* splitting of a free SnBrI molecule into neutral SnBr and I fragments: PBE0-D3(BJ)//ωB97X-D3(BJ) (remark: not checked against measurements) 0 K bond dissociation energy 2.73 eV
* the gas-phase dissociation ZnMe(dmae) → Zn(dmae) + CH3, dmae: 2-dimethylaminoethoxo: ωB97M-V//ωB97X-D3(BJ) (remark: not checked against measurements) 0 K bond dissociation energy 3.23 eV
* the gas-phase dissociation RuCpCl(CO)2 → RuCp(CO)2 + Cl: r2SCAN-D4//ωB97X-D3(BJ) (remark: not checked against measurements) 0 K bond dissociation energy 3.31 eV
* gas-phase dissociation GaMe3(NH3) → GaMe3 + NH3: PBE0-D3(BJ)//ωB97X-D3(BJ) (remark: not checked against measurements) 0 K bond dissociation energy 0.66 eV
* the gas-phase dissociation SnMe2I → SnMeI + CH3: ωB97M-V//ωB97X-D3(BJ) (remark: not checked against measurements) 0 K bond dissociation energy 1.42 eV
* gas-phase dissociation SiCl3(OtBu) → SiCl2(OtBu) + Cl: PBE0-D3(BJ)//ωB97X-D3(BJ) (remark: not checked against measurements) 0 K bond dissociation energy 4.68 eV
* splitting of a free SnOI molecule into neutral SnO and I fragments: PBE0-D3(BJ)//ωB97X-D3(BJ) (remark: not checked against measurements) 0 K bond dissociation energy 1.01 eV
* the gas-phase dissociation GeMe3(OAc) → GeMe3 + OAc: ωB97M-V//ωB97X-D3(BJ) (remark: not checked against measurements) 0 K bond dissociation energy 4.51 eV
* gas-phase dissociation NiCl2(py) → NiCl(py) + Cl, py: pyridine: ωB97M-V//ωB97X-D3(BJ) (remark: not checked against measurements; an electronic state is unsure) 0 K bond dissociation energy 3.33 eV
* gas-phase dissociation MoO2(acac)2 → MoO2(acac) + acac, acac: acetylacetonato: ωB97M-V//ωB97X-D3(BJ) (remark: not checked against measurements) 0 K bond dissociation energy 3.06 eV
* splitting of a free Si(SiH3)Cl molecule into neutral Si(SiH3) and Cl fragments: ωB97M-V//ωB97X-D3(BJ) (remark: not checked against measurements) 0 K bond dissociation energy 4.40 eV
* the gas-phase dissociation MoCpCl(CO)2 → MoCl(CO)2 + Cp: r2SCAN-D4//ωB97X-D3(BJ) (remark: not checked against measurements; a ground state's spin is unsure) 0 K bond dissociation energy 3.88 eV
* splitting of a free CF3CH2CH3 molecule into neutral CH3CH2CF2 and F fragments, parent molecule: 1,1,1-trifluoropropane: r2SCAN-D4//ωB97X-D3(BJ) (remark: not checked against measurements) 0 K bond dissociation energy 5.30 eV
* splitting of a free TiH3(SH) molecule into neutral TiH2(SH) and H fragments: PBE0-D3(BJ)//ωB97X-D3(BJ) (remark: not checked against measurements) 0 K bond dissociation energy 2.19 eV
* gas-phase dissociation AlMe2(OiPr) → AlMe(OiPr) + CH3: CCSD(T)//ωB97X-D3(BJ) (remark: not checked against measurements) 0 K bond dissociation energy 3.54 eV
* the gas-phase dissociation MgH(NH2) → Mg(NH2) + H: CCSD(T)//ωB97X-D3(BJ) (remark: not checked against measurements) 0 K bond dissociation energy 2.99 eV
* removal of CO from gaseous Ni(CO)2(OH2) to leave Ni(CO)(OH2): B2GP-PLYP-D3(BJ)//ωB97X-D3(BJ) (remark: not checked against measurements) 0 K bond dissociation energy 1.52 eV
* the gas-phase dissociation InCl3(NH3) → InCl3 + NH3: r2SCAN-D4//ωB97X-D3(BJ) (remark: not checked against measurements) 0 K bond dissociation energy 1.25 eV
* gas-phase dissociation Hf(OMe)3(SMe) → Hf(OMe)3 + SMe: ωB97M-V//ωB97X-D3(BJ) (remark: not checked against measurements) 0 K bond dissociation energy 3.89 eV
* the gas-phase dissociation Ni(dmamp) → Ni + dmamp, dmamp: 1-dimethylamino-2-methyl-2-propoxo: B2GP-PLYP-D3(BJ)//ωB97X-D3(BJ) (remark: not checked against measurements; the double hybrid and the other functionals disagree; spin-contaminated; an electronic state is unsure) 0 K bond dissociation energy 2.79 eV
* removal of H2O from gaseous BH3(OH2) to leave BH3: ωB97M-V//ωB97X-D3(BJ) (remark: not checked against measurements) 0 K bond dissociation energy 0.48 eV
* gas-phase dissociation PdCpF → PdF + Cp: ωB97M-V//ωB97X-D3(BJ) (remark: not checked against measurements; a ground state's spin is unsure) 0 K bond dissociation energy 2.05 eV
* gas-phase dissociation SiMe3(NH2) → SiMe3 + NH2: B2GP-PLYP-D3(BJ)//ωB97X-D3(BJ) (remark: not checked against measurements) 0 K bond dissociation energy 4.58 eV
* gas-phase dissociation SeH(OiPr) → Se(OiPr) + H: r2SCAN-D4//ωB97X-D3(BJ) (remark: not checked against measurements) 0 K bond dissociation energy 2.85 eV